Calculated properties

shorted MIM capacitor with a wurtzite Al0.67Sc0.33N(0001) dielectric and Nb(110) electrodes, 8 cation planes thick, ordered alloy with zigzag chains of the rarer cation, bcc Nb strained to fit the film, abrupt single-domain model, at the interface that the polarization points away from; r2SCAN+rVV10 (remark: not checked against measurements; the electrode is strained by up to 5.1%); areal density of contacts from the film's Sc to the electrode's Nb 12.1 per nm²; shortest length of contacts from the film's Sc to the electrode's Nb 2.88 Å; mean length of contacts from the film's Sc to the electrode's Nb 3.13 Å
zinc blende Al0.75Sc0.25N doped with Zr on 12.5% of cation sites, charge-compensated by cation vacancies on 4.17% of cation sites, stress-free, one quasi-random Al28Sc12Zr6N48 cell; r2SCAN+rVV10 (remark: not checked against measurements); energy relative to the wurtzite phase 161.0 meV per formula unit
K solute atom in the Σ7 (321)/[-111] symmetric tilt GB in face-centred cubic Au, substituting for Au 2.0 Å from the boundary plane, one solute atom per 0.95 nm²; r2SCAN (remark: this method missed its lab check); segregation energy from a substitutional site in bulk Au (negative if bound) -0.65 eV
amorphous indium gallium zinc oxide with an atomic ratio of In:Ga:Zn = 2:2:1, Zn atom (neighbours O at 1.90, 2.02, 2.07 and 2.11 Å; nearest metal In at 3.07 Å; 3.83 Å from the defect) at interstitial H (charge +1; as a hydroxyl; nearest metals Ga at 2.2 Å, Ga at 2.5 Å, Ga at 2.7 Å, In at 2.8 Å and Ga at 3.3 Å); LAK ΔSCF on r2SCAN geometries (remark: not checked against measurements; a learned potential made the glass; without the cell's charged background, about 0.2 eV higher per unit of positive charge); core-level Zn 2p binding-energy shift (relative to its element's mean in the defect-free film) 0.08 eV
tantalum-doped 2H-WSe2 (P63/mmc) at a doping level of 6.7×10²⁰ atoms/cm³ (4.17% W-site substitution), bulk layered crystal, periodic array of neutral dopants, at the undoped r2SCAN+rVV10 lattice, no spin-orbit coupling; HSE06 on r2SCAN+rVV10 geometries (remark: this method missed its lab check); optical effective mass along c (undoped host with as many holes in rigid bands) 1.18 m_e; optical effective mass perpendicular to c (undoped host with as many holes in rigid bands) 0.664 m_e
(110) slab in vacuum with 10 cation layers cleaved from bulk rock-salt MgO (space group Fm-3m), bare; PBEsol in Quantum ESPRESSO on r2SCAN+rVV10 geometries (remark: not checked against measurements); surface energy (mean of both faces) 2.3 J/m2
gas-phase dissociative electron attachment e⁻ + Ru(allyl)(cod) → Ru(allyl)⁻ + cod, cod: 1,5-cyclooctadiene; ωB97M-V//ωB97X-D3(BJ) (remark: not checked against measurements; a ground state's spin is unsure; spin-contaminated; lacks the spin-orbit correction); thermochemical threshold energy at 0 K 2.65 eV
interstitial Mo atom in amorphous SiOC with 9% C and no H, charge +1, Fermi level at mid-gap, mean over cells' lowest sites; r2SCAN (remark: not checked against measurements; the glass is a bond-switching model); solution energy (against bulk Mo) 3.91 eV; solution energy (against a free Mo atom) -1.71 eV
the gas-phase dissociative ionization e⁻ + Ge(OH)(OiPr) → Ge(OiPr) + OH⁺ + 2 e⁻; B2GP-PLYP-D3(BJ)//ωB97X-D3(BJ) (remark: not checked against measurements); thermochemical threshold energy at 0 K 17.43 eV
fluorinated monoclinic HfO2(-111), with 18.3 F per nm², C atom (in C2H6In; bonded to 3 H and In; one of 2 alike) of reacted InMe3 (split into C2H6In (on F) and CH3 (on Hf)), coverage 0.76 per nm²; r2SCAN ΔSCF on r2SCAN+rVV10 geometries (remark: not checked against measurements; the surface is metastable, as it has a lower form; other products may be lower); core-level C 1s binding-energy shift (relative to C bonded to 3 H and In in gaseous InMe3) 1.09 eV; initial-state part of the C 1s shift (relative to C bonded to 3 H and In in gaseous InMe3) 1.99 eV; final-state (screening) part of the C 1s shift (relative to C bonded to 3 H and In in gaseous InMe3) -0.90 eV
orthorhombic nickel monosilicide [Pnma, orthorhombic], Be atom occupying a Ni lattice site; RPBE (remark: not checked against measurements); relaxation volume -0.4 Å³; slope of the formation energy with tensile biaxial strain in the (001) plane -30 meV/%; slope of the formation energy with tensile strain under uniaxial stress along [100] 19 meV/%
alpha-quartz silicon(IV) oxide, F atom occupying an O lattice site, net spin 1 μB at charge 0 and 0 μB at charge -1, in a metastable form at charge -1; HISS (remark: one charge is never the lowest (negative U)); mass-weighted displacement ΔQ between the charge states (0/-1) 2.82 amu^½ Å; largest displacement of an atom between the charge states (0/-1) 0.27 Å
bare tungsten(110), MoCl5 adsorbed on a full inhibitor layer of HCOOH (bound by HCOOH → CHO2* + ½ H2; 7.4 per nm²), 1.48 nm² cell, gas at 10 Pa; transition-state theory on optB88-vdW//r2SCAN+rVV10 (remark: not checked against measurements; with estimated vibrations); log10 of the equilibrium fractional coverage by the intact molecule, ignoring reactions (400 °C) -0.6
dissociation of adsorbed C2H5 into adsorbed CH3 and CH2 on the Si-terminated TaSi2(10-12) surface; harmonic transition-state theory on rev-vdW-DF2 (remark: this method missed its lab check on barriers); log10 of the forward rate constant in s⁻¹ (200 °C) -5.7; log10 of the forward rate constant in s⁻¹ (300 °C) -2.4; log10 of the forward rate constant in s⁻¹ (400 °C) 0.0
freestanding ZrO2 membrane with (110) faces and 8 cation layers, derived from the monoclinic P21/c polymorph, with 3 × (O added as a peroxide) on each face per 39 Å² cell; r2SCAN+rVV10 (remark: not checked against measurements); effective coordination number in cation layer 1 (counted from the surface, mean of both faces) 6.4; effective coordination number in cation layer 2 (counted from the surface, mean of both faces) 7.5; effective coordination number in cation layer 3 (counted from the surface, mean of both faces) 6.6; effective coordination number in cation layer 4 (counted from the surface, mean of both faces) 6.7
isolated neutral K–V atom pair, lowest electronic state found, the interaction energy over the bare nuclei's repulsion; scalar-relativistic r2SCAN (remark: not checked against measurements; r2SCAN's free V atom has a configuration that isn't the lowest in CCSD(T)); screening function (2.4 Å apart) 4.86e-05; screening function (2.6 Å apart) -9.88e-05
V_O defect in the interface region of SiO2 on Si(110), 0.2 Å into the amorphous SiO2 from interface 1, at a site bonded to 2 Si; HSE06 (remark: one site in one model); net spin moment (charge state 0) 0.00 μB; shortest distance across the vacancy, Si-Si (charge state 0) 2.43 Å
phosphosilicate glass with one P to eight Si (modelled as Si32P4O74), one CH4 molecule, at one cell's bottleneck, in a ring of 9 Si, 1 P and 10 O atoms, centred 2.23 Å from the nearest atom of the undisturbed glass, closest contact H to O 2.01 Å, at the transition state; r2SCAN+rVV10 (remark: the glass is a bond-switching model); Bader charge of the molecule 0.01 e; longest bond length in the molecule 1.089 Å; largest displacement of an atom of the glass 0.71 Å; strain energy of the glass 0.66 eV
gaseous TeMeCl; PBE0-D3(BJ); Te-C distance (centre to ligand) 2.126 Å; Te-Cl distance (centre to ligand) 2.338 Å; intrinsic atomic orbital charge on the central Te 0.45 e; Bader charge on the central Te 0.66 e
SiHCl3 on Co/Si-terminated CoSi2(110); detailed balance with unit sticking on optB88-vdW//rev-vdW-DF2 (remark: the same calculation in rev-vdW-DF2 missed its lab check on binding energies; some starts fell apart, so it may be short-lived); log10 of the desorption rate constant in s⁻¹ (200 °C) 11.1; log10 of the desorption rate constant in s⁻¹ (300 °C) 11.9; log10 of the desorption rate constant in s⁻¹ (400 °C) 12.4
amorphous indium gallium zinc oxide with an atomic ratio of In:Ga:Zn = 2:3:1, H atom (neighbours Zn at 1.75 Å (which has 4 O), Ga at 2.19 Å (4 O); nearest O at 2.02 and 2.40 Å) at interstitial H (charge 0; as H on metal; nearest metals Zn at 1.8 Å, Ga at 2.2 Å, In at 2.5 Å, Ga at 3.2 Å and Ga at 3.4 Å); LAK on r2SCAN geometries (remark: a learned potential made the glass; the structure isn't a minimum in HSE06; this form is never the stable one in HSE06); net s spin on the atom (in its PAW sphere) 0.198 electrons
isolated neutral Cr–Cs atom pair, lowest electronic state found, relative to the separate atoms; scalar-relativistic MP2 (remark: not checked against measurements); interaction energy (1.8 Å apart) 7.971 eV; interaction energy (2 Å apart) 3.963 eV
first intermediate in the aqueous cleavage of the Si-O bond of Si(OH)F2-OSi(OH)3 (a cluster model of SiO2) by acid hydrolysis with H3O⁺, 3 further explicit waters, etchant at 1 mol/L, associative path; at this point: adduct; B3LYP-D4/C-PCM; Si-O distance (bond to the leaving group) 1.633 Å
amorphous In-Ga-O with In:Ga = 1:2, O atom (bonded to 1 In and 2 Ga at 1.83 to 2.11 Å), defect-free, quenched sample 1; r2SCAN with semicore states (remark: such values missed their lab check; a learned potential made the glass); quadrupole coupling C_Q of ¹⁷O 4.85 MHz
gaseous SnCl3(OtBu), name: (tert-butoxo)trichlorotin; binary-encounter-Bethe (BEB) theory on Hartree-Fock orbitals with an ωB97M-V threshold (remark: not checked against measurements); total electron-impact ionization cross section at 100 eV 22.5 Å²; total electron-impact ionization cross section at 200 eV 17.9 Å²; total electron-impact ionization cross section at 500 eV 10.4 Å²; total electron-impact ionization cross section at 1000 eV 6.31 Å²
bare copper(111), reaction Hf(OtBu)4 → C16H35HfO4* + H* (by C-H scission; Hf(OtBu)4 = tetrakis(tert-butoxo)hafnium) at a full inhibitor layer of acetylacetone (enol) (bound by Hacac → C5H7O2* + ½ H2; 2.7 per nm²), less one molecule per cell,, 1.48 nm² cell, gas at 10 Pa; transition-state theory on r2SCAN+rVV10 (remark: not checked against measurements; the inhibitors move aside, over an unknown barrier; with estimated vibrations); log10 of the prefactor of the reaction from the adsorbed state in s⁻¹ (250 °C) 11.6; log10 of the rate constant of the reaction from the adsorbed state in s⁻¹ (250 °C) -0.5
electron-attachment-induced cleavage of vapor-phase CoI3 into neutral CoI2 and the atomic iodine anion; r2SCAN-D4//ωB97X-D3(BJ) (remark: not checked against measurements); thermochemical threshold energy at 0 K -1.42 eV
cleavage of the Si-N bond in SiH(OH)2-NHSiH3 (a Si3N4 model cluster) by aqueous F⁻, 3 further explicit waters, etchant at 1 mol/L, associative path; ωB97M-V/SMD//B3LYP-D4 (remark: this method missed its lab check; ωB97M-V's Si-N barriers are far below those from measured etch rates); Gibbs energy barrier at 25 °C (largest rise from the reactants or any minimum reached first) 64.1 kJ/mol; log10 of the Eyring rate per bond in s⁻¹ (25 °C, 1 mol/L of etchant) 1.6; log10 of the second-order Eyring rate constant per bond in L mol⁻¹ s⁻¹ (25 °C, dilute limit) 1.6
amorphous InGaZnO4, In atom (bonded to 5 O and 1 H; to 5 O without the defect; 2.03 Å from the defect) at an O vacancy holding one H (charge +1; as H on metal; the missing O was bonded to 3 In; nearest metals In at 2.0 Å, In at 2.1 Å, In at 2.3 Å, Zn at 3.1 Å and In at 3.1 Å); r2SCAN (remark: such values missed their lab check, which had only other elements; a learned potential made the glass); quadrupole coupling C_Q of ¹¹⁵In -196 MHz; field-gradient asymmetry η 0.22
restructured amorphous Al2O3 surface bearing OH groups following uptake of 3.6 HF per nm², 1.11 nm² cell; r2SCAN+rVV10 (remark: a rebuilt layer, which a real surface needn't reach; from a provisional projection; one patch of a glass that a learned potential made); mean ICOHP of the intact back bonds to O before the modification (surface Al bonded to 1 F of the added atoms) -5.08 eV; mean ICOHP of the intact back bonds to O after the modification (surface Al bonded to 1 F of the added atoms) -5.07 eV
phosphorus-doped 2H-MoS2 (P63/mmc) at a doping level of 3.7×10²⁰ atoms/cm³ (1% S-site substitution), bulk layered crystal, periodic array of neutral dopants, at the undoped r2SCAN+rVV10 lattice; r2SCAN on r2SCAN+rVV10 geometries (remark: not checked against measurements); change from spin-orbit coupling in the Fermi level's depth in the band (undoped host with as many holes in rigid bands) 0.000 eV
Σ5 (210)[001] symmetric tilt grain boundary in C11b MoSi2; r2SCAN (remark: not checked against measurements); grain boundary energy 1.754 J/m²; excess volume per area 0.16 Å